Simulation summary

Q: What does HSE06+D3(BJ) give for Hf2GeS4Se2 in Cm (on the lattice of Hf2ZrS4Se2)?
A: The computed bandgap energy is 0.69 eV.